DFT results

CsIrO6Pa (space group #74); DFT (r2SCAN); cell volume per atom: 17.5 A^3/atom
AuCu2Y2 (space group #12); DFT (r2SCAN); E_f: -0.45 eV/atom